Q: What does ωB97X-D3(BJ) give for the product complex of the gas-phase abstraction Ru(Me-amd)2(CO)2 + OH → Ru(CH3NC(CH3)NCH2)(Me-amd)(CO)2 + H2O (doublet; Me-amd: N,N'-dimethylacetamidinate)?
A: The C–H separation for the bond that undergoes scission in the reaction is 2.92 Å, the C-H MBO (bond broken on reaction) is 0.00, the r_O–H (bond formed during the reaction) is 0.97 Å and the Mayer bond index of the O-H bond that the reaction creates is 0.99.

Q: What does RPBE//r2SCAN+rVV10 give for the reaction N(g) → N(surface) on InP(110) + 4.1 N/nm² (adsorbed on the bare surface) (1.47 nm² cell) (remark: r2SCAN+rVV10 missed its lab check on metals; a rebuilt layer, which a real surface needn't reach)?
A: The mean energy of reaction for building up this coverage from zero is -4.54 eV.

Q: What does r2SCAN+rVV10 give for antipolar orthorhombic (Pbca) HfO2 doped with 6.25 cat.% Er, charge-compensated by oxygen vacancies on 1.56% of the O sites (clamped to the polar phase's (111) plane at 0% biaxial strain, in its own lowest orientation, one quasi-random Hf30Er2O63 cell)?
A: The unit-cell volume per cation site is 33.35 Å3 and the average in-plane stress (positive = tensile, negative = compressive) is 0.6 GPa.

Task: estimate the transition-state theory on HSE06-D3(BJ)//r2SCAN+rVV10 with a ωB97M-V cluster correction result for the reaction N-H* + N-Zr(NMe2)3* → (N)2Zr(NMe2)2* + HNMe2 (later ligand exchange; following N-H* + Zr(NMe2)4 → N-Zr(NMe2)3* + HNMe2; the grafted Zr is bonded to one NH and one NH2 of the surface) on β-phase Si3N4(0001) at coverages of 6.0 NH2 nm⁻² and 6.0 NH nm⁻² (1.50 nm² cell) (remark: r2SCAN+rVV10 missed its lab check on barriers; may be largely strain).
Answer: common logarithm of the barrier-crossing rate coefficient in s⁻¹ at 100 °C 4.0, common logarithm of the barrier-crossing rate coefficient in s⁻¹ at 200 °C 5.9, common logarithm of the barrier-crossing rate coefficient in s⁻¹ at 300 °C 7.1 and common logarithm of the barrier-crossing rate coefficient in s⁻¹ at 400 °C 8.0

Task: estimate the HISS result for Mg_{Hf}–V_{O} in ZrHfO4 (space group Pc) (on the O site with 2 Hf + 1 Zr neighbours at a mean 2.11 Å, net spin 0 μB at charge 0 and 1 μB at charge -1) (remark: the host also self-traps holes; such values missed their lab check).
Answer: 0 K emission peak width (FWHM) for capture of a VBM hole by the -1 charge state 0.54 eV

Q: What does PBEsol on HSE06 geometries give for Mg on Al's site next to Mg on Al's site in theta-Al2O3 (space group C2/m) (charge 0, spin 1, on the Al site with 6 O at a mean 1.93 Å and the Al site with 6 O at a mean 1.93 Å, about Ci symmetry, nucleus: Al with 4 O at 1.73 to 1.82 Å, 1.82 Å from the atom with the most spin, mean of 2 alike)?
A: The ²⁷Al nuclear quadrupole coupling constant (NQCC) is 8.10 MHz and the net spin within the atom's Voronoi cell is -0.002 electrons.

Q: What does r2SCAN+rVV10 give for Re cluster with 5 atoms on Mo(110) (lowest form found, unreacted with the surface) (remark: this method missed its lab check)?
A: The E_b/n relative to isolated adatoms (positive = attractive) is 0.37 eV, the adatom detachment energy (one atom, final state an isolated adatom) is 0.47 eV, the E/atom above the bulk metal is 1.08 eV, the binding energy per atom relative to free atoms (positive = bound) is 6.88 eV and the E_frag (3 + 2 atoms, fragments adsorbed) is 1.12 eV.

Task: estimate the DFT (r2SCAN) result for the point defect Ge_{Al} in cubic AlSb (space group F-43m) (charge -1, Ge relaxed off the site, like an interstitial beside a vacancy).
Answer: Ge off-centering distance d_off 1.72 Å

Task: estimate the DD-PBE0 on HSE06 geometries result for the point defect Co_{i} in zinc-blende GaAs (charge +1, spin 1, about Td symmetry, nucleus: As with 4 Ga at 2.47 to 2.49 Å and 1 Co at 2.83 Å, 2.83 Å from the atom with the most spin, mean of 6 alike).
Answer: quadrupole coupling constant e²qQ/h of ⁷⁵As 36.7 MHz and net spin within the atom's Voronoi cell 0.008 electrons

Task: estimate the harmonic transition-state theory on optB88-vdW//rev-vdW-DF2 result for the reaction Hf(Cp)* → Hf* + (Cp)* on Si-terminated HfSi(210) (axes b < c < a) (remark: the same calculation in rev-vdW-DF2 missed its lab check on barriers; a much lower path may exist).
Answer: log10(k_1/s⁻¹), forward step, T = 200 °C -7.7, log10(k_1/s⁻¹), forward step, T = 300 °C -4.1, log10(k_1/s⁻¹), forward step, T = 400 °C -1.5 and log10 of the reverse reaction rate per site in s⁻¹ at unit coverages and 300 °C 8.9

Task: estimate the ωB97M-V/C-PCM//B3LYP-D4 result for the aq. reaction forming Ta(O)(OH)2(NH2) plus Ta(O)(OH)3 from H2O plus Ta(O)(OH)2(NHTa(O)(OH)2) (undissociated molecules at 1 mol/L in pure water, no explicit solvent) (remark: checked against only a few measurements).
Answer: free energy of reaction ΔG_r (T = 25 °C) -50.9 kJ mol⁻¹

Q: What does hybrid DFT (HSE06) give for interstitial H (charge 0; as H on metal; nearest metals Zn at 1.9 Å, Zn at 2.2 Å, Zn at 2.7 Å, Zn at 2.7 Å and Zn at 2.9 Å) in amorphous indium zinc oxide with an atomic In:Zn ratio of 1:3 (remark: not checked against measurements; a learned potential made the glass)?
A: The energy of this form relative to the mean of the charge states either side, positive when it is never stable, counting only the hydride at -1 is 2.03 eV.

Task: estimate the DFT (LDA) result for polar Pca2₁ orthorhombic ZrO2 (clamped to the polar phase's (011) plane at +1% biaxial strain, in its own lowest orientation) (remark: not checked against measurements).
Answer: energy relative to the polar orthorhombic Pca2_1 film 0.0 meV per formula unit

Q: What does r2SCAN+rVV10 give for one Cs atom on free-standing graphene with a divacancy whose 4 rim atoms are alternately substituted by N and O (remark: not checked against measurements)?
A: The barrier to cross the sheet from its landing position is 6.37 eV.

Task: estimate the DFT (r2SCAN) result for the point defect B_{Be} in alpha-BeO (charge +1, C3v symmetry, atom: the defect's B, with 4 O as neighbours).
Answer: largest eigenvalue of the on-site force-constant matrix (all other atoms held fixed) 28.4 eV/Å², on-site IFC (intermediate axis, other atoms fixed) 28.4 eV/Å² and self-force constant along the softest principal axis with the rest of the lattice frozen 27.3 eV/Å²

Q: What does HSE06-D3(BJ)//r2SCAN+rVV10 give for the reaction O-H* + SiH3(NiPr2) → O-SiH3* + HNiPr2 (first ligand exchange) on hydroxylated monoclinic HfO2 (001) with a bridging OH density of 7.6 nm⁻² (1.06 nm² cell) (remark: not checked against measurements)?
A: The E(pre-reaction complex) − E(surface) − E(gas-phase reactant) is -1.26 eV and the E(separated products) − E(separated reactants) at the best site found is -0.98 eV.

Q: What does DFT (r2SCAN) give for the point defect Ta_{i} in orthorhombic Si2CN4 (space group Aea2)?
A: The Ta–N nearest-neighbour bond length for charge +4 is 2.09 Å, the Ta–N nearest-neighbour bond length for charge +3 is 1.96 Å, the Ta–N nearest-neighbour bond length for charge +2 is 2.04 Å, the Ta–N nearest-neighbour bond length for charge +1 is 2.05 Å, the Ta–N nearest-neighbour bond length for charge 0 is 2.09 Å and the Ta–C nearest-neighbour bond length for charge -1 is 2.10 Å.

Task: estimate the CCSD(T)//ωB97X-D3(BJ) result for the homogeneous gas-phase protolytic reaction between AlH2(CH3) and H2 producing AlH3 and CH4.
Answer: enthalpy change of the reaction at 298 K -13.9 kJ mol⁻¹

Q: What does r2SCAN+rVV10 give for the reaction Al (second layer) + Ge (top layer) → Al (top layer) + Ge (second layer) (direct exchange between the top two layers; the two bonded atoms swap places directly, with no adatom or vacancy to help) on clean Si(001)-(2×1) with its surface layer replaced by Ge (2.36 nm² cell) (remark: the reference surface relaxed to a lower form)?
A: The E_ZPE(TS) − E_ZPE(initial state) is -0.04 eV.

Task: estimate the PBEsol ΔSCF on r2SCAN+rVV10 geometries result for a surface Y atom (bonded to 5 O, and to O of the adsorbate; 0.8 Å below the adsorbate-free surface's top heavy atom) beside reacted hexafluoroacetylacetone (enol) (split into C5HF6O2 (on Y) and H (on O)) on (111)-oriented bixbyite Y2O3 with a bare surface (coverage 0.52 per nm²) (remark: its lab check passed, but had no case like this; other products may be lower; less sure for a transition metal in a compound).
Answer: Y 3d5/2 core-level shift with respect to the substrate line 0.44 eV

Q: What does r2SCAN with half a core hole give for a random O atom in amorphous In-Ga-Zn oxide (In:Ga:Zn = 1:2:1) (defect-free) (remark: such values missed their lab check; a learned potential made the glass)?
A: The centre of gravity of the oxygen K-edge absorption spectrum over 528–548 eV, with 1 eV broadening and calibration to the measured peak of ZnO, averaged across 64 sites is 538.96 eV, the centre of gravity of the oxygen K-edge X-ray absorption from 528 to 548 eV, with 1 eV broadening and the energy scale set by the measured ZnO peak, smallest of 64 site values is 538.33 eV, the centre of gravity of the oxygen K-edge X-ray absorption from 528 to 548 eV, with 1 eV broadening and the energy scale set by the measured ZnO peak, largest of 64 site values is 539.62 eV, the site-to-site variation (1σ) in the O K-edge XAS centroid energy across 64 sites is 0.31 eV, the O K-edge XAS centroid (528–548 eV, 1 eV broadening, calibrated to the measured ZnO peak), averaged over the 6 sites bonded to 2 Ga and 1 Zn is 539.24 eV and the mean O K-edge centroid energy for O bonded to 3 Ga (3 sites, 528–548 eV window, 1 eV broadening, calibrated against the experimental ZnO peak) is 539.58 eV.

Q: What does HISS give for a C dangling bond (backed by three Si, a C adatom over a second-layer C) with added H near the interface of nitrided SiO2 on the polar faces of 4H-SiC (0.4 Å into the amorphous SiO2 from interface 1, the Si face, (0001), of 4H-SiC against nitrided SiO2) (remark: one site in one model; a lower structure may be missing; the defect moves or rebonds away from this site; the same calculation in HSE06 missed its lab check)?
A: The H binding energy at fixed charge state q = +1 (free-atom reference, positive = bound) is 2.37 eV.

Q: What does DD-PBE0 on HSE06 geometries give for the point defect Fe_{La} in A-La2O3 (charge +2, spin 7/2, about Cs symmetry, nucleus: La with 7 O at 2.34 to 2.72 Å, 3.41 Å from the atom with the most spin, mean of 2 alike) (remark: hardly checked against measurements for such a metal; the isotropic part lacks core polarization)?
A: The ¹³⁹La isotropic hyperfine coupling constant is 4.24 MHz and the lanthanum-139 axial hyperfine parameter b (with A∥ = a + 2b) is 0.56 MHz.

Q: What does hybrid DFT (HSE06) give for the point defect Pt_{Ga} in zinc-blende GaP (space group F-43m) (charge +1, spin 1, about Cs symmetry) (remark: the ground state is unsure)?
A: The sum of Ga atomic spin populations is 0.26 electrons, the sum of P atomic spin populations is 1.15 electrons and the sum of Pt atomic spin populations is 0.60 electrons.

Task: estimate the r2SCAN+rVV10 result for ZrSSe (Se-Zr-S upward) stacked on GaSe in the AbbA CbA configuration (sites lettered from the bottom, anions in capitals, strained to a common lattice) (remark: not checked against measurements).
Answer: valence band maximum with respect to the top-side vacuum level, at 0.18 of the Γ→K distance -5.933 eV, projected weight of the highest-energy valence band state on layer 1 from the bottom 85 %, projected weight of the highest-energy valence band state on layer 2 from the bottom 15 %, CBM at M vs. vacuum (top surface) -5.143 eV, projected weight of the lowest-energy conduction band state on layer 1 from the bottom 1 % and projected weight of the lowest-energy conduction band state on layer 2 from the bottom 99 %

Task: estimate the DFT (r2SCAN) result for an intact Si-O bond near the Al2O3/Si interface on the (001) face (0.0 Å into the Si from interface 1, the upper (001) face of Si against Al2O3, total charge 0, reaction: Si-O + HF → Si-F + H-O) (remark: one path at one site in one model; not checked against measurements).
Answer: energy change from the isolated neutral site and gaseous HF to the initial state -0.58 eV, transition-state energy relative to the isolated neutral site and gas-phase HF 1.74 eV and energy of the reaction-path end point relative to the neutral site and HF at infinite separation 0.77 eV

Task: estimate the harmonic transition-state theory on optB88-vdW//rev-vdW-DF2 result for the cleavage of AlH2I* into AlHI* and H* on Al/Cu-terminated η2-CuAl(001) (setting with b shortest and a longest) (remark: the same calculation in rev-vdW-DF2 missed its lab check on barriers; a lower path, on which other bonds change too, may exist; the barrier may be too low, as DFT didn't follow the whole path).
Answer: log10(k_1/s⁻¹), forward step, T = 200 °C 4.9, log10(k_1/s⁻¹), forward step, T = 300 °C 6.4, log10(k_1/s⁻¹), forward step, T = 400 °C 7.4, log10 of the reverse reaction rate per site in s⁻¹ at unit coverages and 300 °C 6.6 and log10 γ at 300 °C, γ = reaction probability per gas-surface collision 0.0

Q: What does HSE06 ΔSCF on r2SCAN+rVV10 geometries give for a surface Ge atom (bonded to 3 Ge, and to Al of the adsorbate; 0.2 Å below the adsorbate-free surface's top heavy atom) beside intact adsorbed AlMe2(OiPr) on bare Ge(100), with buckled dimers (p(2×2)) (coverage 0.78 per nm²) (remark: its lab check passed, but had no case like this; a 3p hole stands in for the 3d one)?
A: The Ge 3d5/2 core-level binding energy (CLBE, from the surface's pre-adsorption vacuum level, aligned to one measured peak) is 33.42 eV and the Ge 3d5/2 core-level shift with respect to the substrate line is -0.41 eV.

Q: What does DD-PBE0 on HSE06 geometries give for S_{O}–S_{O} in B4 ZnO (charge +1, spin 1/2, about Cs symmetry, nucleus: O with 4 Zn at 1.94 to 1.98 Å, 3.33 Å from the atom with the most spin, mean of 2 alike) (remark: this charge is never the stable one)?
A: The isotropic ¹⁷O hyperfine constant A_iso is -1.14 MHz, the uniaxial hyperfine constant b of the oxygen-17 nucleus (A∥ = a + 2b) is -1.35 MHz, the ¹⁷O quadrupole coupling constant is -0.77 MHz and the net spin within the atom's Voronoi cell is 0.007 electrons.

Task: estimate the DFT-PBEsol result for Ta at the Σ9 (111)/(-1-15)[1-10] asymmetric tilt grain boundary in fcc Cu (1.0 solute atoms per nm²) (remark: the same calculation in r2SCAN missed its lab check; a lower structure may exist).
Answer: strongest-binding-site segregation energy, relative to the most stable site in bulk Cu (negative if bound) -0.49 eV

Task: estimate the ωB97X-D3(BJ) result for the product complex of the gas-phase silylation TaCp(CO)4 + SiH4 → Ta(SiH3)(CO)4 + CpH (singlet).
Answer: r_H–C (bond formed during the reaction) 1.10 Å and Mayer bond index of the H-C bond that the reaction creates 0.96

Task: estimate the r2SCAN+rVV10 result for the short-circuited Mo(110)/Pca2_1-ZrO2(001)/Mo(110) heterostructure (8 cation planes thick, bcc Mo strained to fit the film, abrupt single-domain model, polarization counted from cubic fluorite, with 1/2 F added for each outermost cation at its top interface, at the top electrode) (remark: this method missed its lab check; includes any change in the interface's bonding).
Answer: electron barrier change ΔΦ_n upon polarization switching (away from the electrode minus toward it) -0.08 eV and λ_eff -0.006 Å